r2SCAN ΔSCF gives O_As in ZB gallium(III) arsenide (charge +1, atom: As with 4 Ga at 2.39 to 2.48 Å, 4.5 Å from the defect) (remark: such values missed their lab check; one k-point can split like atoms by about 0.3 eV) a ΔBE(As 3d) vs. defect-free bulk of 0.37 eV, an initial-state term of ΔEB(As 3d) (defective minus perfect crystal) of 0.38 eV and a ΔEB(As 3d) due to final-state effects (vs. the pristine host) of -0.01 eV.
HSE06 ΔSCF predicts that an As atom (bonded to 2 Ga at 2.52 to 2.58 Å and 2 In at 2.59 to 2.63 Å; 2.0 Å into the In0.5Ga0.5As from the interface) in a stack of Al2O3-covered, cation-terminated In0.5Ga0.5As(001) (remark: atoms' shifts narrowly missed their lab check; one small model of the interface; the alloy is an ordered stand-in) has an As 3d chemical shift from the average binding energy in the bulk-like region of the In0.5Ga0.5As of 0.17 eV.
r2SCAN ΔSCF predicts that a Va_As-Va_In pair in CuAu-type In0.5Ga0.5As (In and Ga in alternate (001) planes (the real alloy is mostly random), charge 0, atom: As with 2 Ga at 2.44 to 2.46 Å and 1 In at 2.60 Å, 2.2 Å from the defect) (remark: such values missed their lab check; one k-point can split like atoms by about 0.3 eV) has a ΔBE(As 3d) vs. defect-free bulk of -0.60 eV, an initial-state term of ΔEB(As 3d) (defective minus perfect crystal) of -0.60 eV and a ΔEB(As 3d) due to final-state effects (vs. the pristine host) of 0.00 eV.
r2SCAN ΔSCF gives an As_Ge-Ga_Ge pair in α-germanium (at the measured lattice, charge 0, atom: As with 3 Ge at 2.48 Å and 1 Ga at 2.50 Å, part of the defect) (remark: such values missed their lab check; one k-point can split like atoms by about 0.3 eV) an As 3d binding energy minus that of arsenic substituting for germanium in charge state +1 of -0.47 eV, an As 3d BE shift due to initial-state effects, relative to the As-on-Ge defect at q = +1 of -0.52 eV and a final-state component of the As 3d CLS (vs. As_Ge with q = +1) of 0.05 eV.
PBEsol ΔSCF on r2SCAN geometries predicts that Zn substituting for B in c-BAs (charge -1, atom: As with 3 B at 2.05 Å and 1 Zn at 2.27 Å, 2.3 Å from the defect) (remark: such values missed their lab check) has a ΔBE(As 3d) vs. defect-free bulk of -1.04 eV.
r2SCAN ΔSCF gives an As_Si-B_Si pair in elemental silicon-I (charge 0, atom: As with 1 B at 2.19 Å and 3 Si at 2.44 Å, part of the defect) (remark: such values missed their lab check; one k-point can split like atoms by about 0.3 eV) an As 3d binding energy minus that of arsenic substituting for silicon in charge state +1 of -0.38 eV, an As 3d BE shift due to initial-state effects, relative to the As-on-Si defect at q = +1 of -0.37 eV and a final-state component of the As 3d CLS (vs. As_Si with q = +1) of -0.01 eV.
HSE06 ΔSCF on r2SCAN geometries predicts that an As_N-H_i pair in wurtzite gallium(III) nitride (charge +1, atom: As with 4 Ga at 2.27 to 2.28 Å, part of the defect) (remark: such values missed their lab check) has an As 3d binding energy minus that of arsenic substituting for gallium in charge state +2 of -4.40 eV.